DFT results

Co₂Ag₂Al₃ (010) (Cm), 4.3 Å film | SCAN (remark: doubtful: it includes the strain energy of another functional's geometry) | surface energy: 1.87 J/m²